Simulation summary

1. Pd4P (P-421c), (110) surface: DFT-r2SCAN barrier to splitting gaseous CH4 in the try's functional 0.70 eV, barrier to splitting adsorbed CH4 in the try's functional 0.94 eV, transition-state energy for splitting CH4 in the try's functional 0.70 eV, adsorption energy of whole CH4 in the try's functional -0.23 eV, energy of CH4's fragments side by side in the try's functional 0.45 eV